1. Cs₄PbSn₃Cl₁₂ (Im3̄m, No. 229): DFT-HSE06 calculated SOC-corrected band gap 0.83 eV
2. Ba₉Nb₁₀O₃₀ (P1̄, No. 2): DFT-r2SCAN atomic volume 14 Å³/atom